When substitutional chromium on the manganese site in rhombohedral Na2MnTeO6 (No. 146) (site fraction 1/4) is calculated with HSE, the calculated electronic gap between occupied and empty levels is 2.563 eV, the total spin magnetic moment of the cell is 11 μ_B and the largest local spin magnetic moment μ_spin is 2.967 μ_B. We ran PBEsol+D3 on Cl substituting for O (5-fold site) in NaLiCO3 (P-62m) (1 in 18) and found that its calculated electronic gap between occupied and empty levels is 1.275 eV. When a neutral tellurium-on-lithium antisite defect in hexagonal LiNbTe2 (No. 194) (periodic cell with 32 atoms) is calculated with HSE, the calculated electronic gap between occupied and empty levels is 0.000 eV. When a neutral Pb-on-Te antisite in Pb3SnSe3Te (P4mm) (32-atom cell) is calculated with r2SCAN+rVV10, the calculated electronic gap between occupied and empty levels is 0.000 eV. We ran HSE on neutral lithium at an interstitial site in monoclinic In8P5Sb3 (No. 8) (periodic cell with 32 atoms) and found that its calculated electronic gap between occupied and empty levels is 0.000 eV. We ran SCAN on substitutional aluminum on the silicon site (site 4 of 4) in trigonal HfSi2C3 (No. 156) (25% Al doping) (remark: doubtful: the moment doesn't fit the electron count, so bands are partly filled on this k-mesh) and found that its calculated electronic gap between occupied and empty levels is 0.000 eV. We ran HSE06+D3(BJ) on substitutional copper on the sulfur site (site 1 of 3) in monoclinic ZrS3 (zirconium trisulfide) (No. 11) (site fraction 1/24) and found that its calculated electronic gap between occupied and empty levels is 0.000 eV and its largest local spin magnetic moment μ_spin is 0.078 μ_B. We ran DD-PBE0 on a neutral vacancy on the cobalt sublattice in orthorhombic CoAsO4 (No. 30) (periodic cell with 48 atoms) and found that its calculated electronic gap between occupied and empty levels is 1.113 eV, its total spin magnetic moment of the cell is 3 μ_B and its largest local spin magnetic moment μ_spin is 0.704 μ_B.